Computed values

| crystal | space group | system | method | remark | result |
|---|---|---|---|---|---|
| an extra In atom in amorphous Al2O3 | - | charge +1, mean over cells | r2SCAN | a learned potential made the glass | deformation energy of the glass, initial site of the hop 1.23 eV |
| surface dissociation step CH3CH(CH3)CH3* + * → CH3CH(CH2)CH3* + H* on Al/Ru-terminated RuAl(110) | - | - | optB88-vdW//rev-vdW-DF2 | not checked against measurements | surface reaction energy ΔE, each adsorbate in its own cell 0.05 eV |
| diffusion of the pair of substitutional P and a vacancy on Si sites along the (114)[1-10] symmetric tilt grain boundary in C11b MoSi2 | - | - | RPBE | not checked against measurements | E_m along [1-10] 1.59 eV; E_m along [22-1] 2.62 eV; migration barrier along the easiest direction, referenced to bulk 0.82 eV; migration barrier in the easiest direction minus the bulk's, plus the segregation energy -1.09 eV |
| hydroxyl-terminated wurtzite ZnO(0001) with bridging OH at a surface density of 5.6 nm⁻² | - | surface O atom (bonded to Zn, and to Sn of the adsorbate; 0.6 Å above the adsorbate-free surface's top heavy atom) beside the adsorbed product of the step O-H* + SnI4 → O-SnI3* + HI, coverage 0.92 per nm² | r2SCAN on r2SCAN+rVV10 geometries | the slab has an unscreened polarization field; the product may have lower forms | Bader effective charge of oxygen in the ground state -1.16 e; Bader charge on O in the core-hole state, including the charge of the hole -0.75 e |
| bare Ge(100) p(2×2) surface with tilted dimers | - | C atom (in C6H18N3Sn; bonded to 3 H and N; one of 6 alike) of the adsorbed product of the step Sn(NMe2)4 → Sn(NMe2)3* + NMe2*, coverage 0.78 per nm² | PBEsol ΔSCF on r2SCAN+rVV10 geometries | not checked against measurements; the product may have lower forms | C 1s binding energy shift with respect to C bound to 3 H and one N in gas-phase TDMASn -0.26 eV |
| reaction TaCp2* → Ta(cyclo[CCHCHCHCH])(Cp)* + H* on Si-terminated TaSi2(10-12) | - | - | harmonic transition-state theory on RPBE//rev-vdW-DF2 | an adsorbate's ring lies on the surface, and has nearly left its metal; the surface itself rearranges | log10 of the reverse rate coefficient in s⁻¹ per surface site at 300 °C, for unit coverages of the reacting species 1.4 |
| rhombohedral Sb2 Te3 | R-3m | tetradymite structure, in tension along [10-10], other stresses relaxed | HSE06 on r2SCAN+rVV10 geometries | the same calculation in r2SCAN+rVV10 missed its lab check; a rough estimate, from a coarse k-mesh; in r2SCAN+rVV10 an instability sets in before the peak | ideal strength in tension, estimated at the strain where the r2SCAN+rVV10 stress peaks 6.36 GPa |
| α-quartz GeO2 | P3121 | pair made of substitutional fluorine on the oxygen site and substitutional hafnium on the germanium site, charge 0, spin 1/2, about C1 symmetry, nucleus: Hf with 3 O at 1.90 to 1.93 Å and 1 F at 1.97 Å, part of the defect, 3.17 Å from the atom with the most spin | DD-PBE0 on HSE06 geometries | this charge is never the stable one | N↑ − N↓ in the atom's Voronoi cell 0.050 electrons |
| cubic ordered Mg0.125Zn0.875Se | F-43m | substitutional molybdenum on the zinc site, an ordered alloy, on the 4b site with 4 Se neighbours at a mean 2.47 Å | DD-RSH-CAM | - | spectral width of the emission at T = 300 K (h⁺ capture, initial q = 0) 0.33 eV |
| orthorhombic N2 O1 Si2 | Cmc21 | pair made of substitutional boron on the silicon site and antisite oxygen on the nitrogen sublattice, charge 0, C1 symmetry, local vibrational mode: the highest of 2, mainly a stretch of O-B | RPBE at r2SCAN's lattice | its lab check passed, but had no case like this; may lie within the host's longitudinal optical band | ω_harm 1210 cm^-1 |
| gaseous Si(nBu)Cl2 | - | name: butyldichlorosilicon | G0W0@ωB97X-D3(BJ)//ωB97X-D3(BJ) | not checked against measurements | binding energy of occupied level 1, counted from the highest, with levels of like energy grouped 8.5 eV; binding energy of occupied level 2, counted from the highest, with levels of like energy grouped 11.2 eV; binding energy of occupied level 3, counted from the highest, with levels of like energy grouped 11.7 eV; binding energy of occupied level 4, counted from the highest, with levels of like energy grouped 11.9 eV; binding energy of occupied level 5, counted from the highest, with levels of like energy grouped 12.1 eV; binding energy of occupied level 6, counted from the highest, with levels of like energy grouped 12.2 eV |
| encounter complex for gas-phase conversion of RuH2Cl2 and SiH4 into RuH3Cl and SiH3Cl by ligand exchange | - | triplet | ωB97X-D3(BJ) | - | separation of the silicon and chlorine atoms between which the reaction forms a bond 3.45 Å; Mayer bond order of the new Si–Cl bond made by the reaction 0.00 |
| substitutional N on an O site near the amorphous Al2O3/amorphous InGa3Zn2O8 interface | - | 1.8 Å into the amorphous Al2O3 from interface 1, at a site bonded to 2 Al + 1 Ga | TASK | one site in one model; includes a wider rearrangement of the stack; not converged with the cell's size; the same calculation in HSE06 missed its lab check | effective U for charge state +2 0.54 eV |
| gaseous RuCl(OH) | - | name: chloro(hydroxo)ruthenium | G0W0@ωB97X-D3(BJ)//ωB97X-D3(BJ) | not checked against measurements | binding energy of occupied level 13, counted from the highest, with levels of like energy grouped 14.1 eV; binding energy of occupied level 14, counted from the highest, with levels of like energy grouped 16.8 eV; binding energy of occupied level 15, counted from the highest, with levels of like energy grouped 17.4 eV; binding energy of occupied level 16, counted from the highest, with levels of like energy grouped 24.1 eV; binding energy of occupied level 17, counted from the highest, with levels of like energy grouped 30.0 eV; binding energy of occupied level 18, counted from the highest, with levels of like energy grouped 30.7 eV |
| elementary step HCOOH* ⟶ COOH* + H* on an Ir(111) surface precovered with hexafluoroacetylacetonate at 1.9 nm⁻² | - | 1.61 nm² cell, hfac: hexafluoroacetylacetonate | RPBE//rev-vdW-DF2 | the reactant is unbound in this method, so this means little | energy barrier for the surface reaction from the adsorbed initial state 0.91 eV |
| reaction Ni(tmeda)Cl2* → Ni(tmeda)Cl* + Cl* on Ni/Si-terminated NiSi(111) precovered with 2.6 H per nm² | - | 1.54 nm² cell, tmeda: tetramethylethylenediamine | RPBE//rev-vdW-DF2 | may be bound too weakly, as this method favours another spin; it binds differently on the clean surface | transition-state destabilisation relative to the clean surface, both energies referenced to the gas (positive = less stable) 0.53 eV |